scalar-relativistic r²SCAN predicts that an isolated H⁰–Os⁰ atom pair (lowest-lying state found, unrestricted orbitals) has a S² expectation value at an internuclear distance of 1.3 Å of 3.76.